Ta((CH3)3CN)(HN(CH3)2)(N(CH3)2)2(NH) adsorbed on N-terminated ε-TaN(10-11) was studied in rev-vdW-DF2, where its nearest surface N distance from adsorbate Ta equals 2.26 Å, its shortest bond from adsorbate Ta to surface Ta equals 2.98 Å, its nearest surface Ta distance from adsorbate N equals 2.18 Å, its nearest surface Ta distance from adsorbate H equals 2.25 Å, its d(C–C) in the adsorbate equals 1.54 Å and its largest Ta-N bond length inside the adsorbate equals 2.42 Å.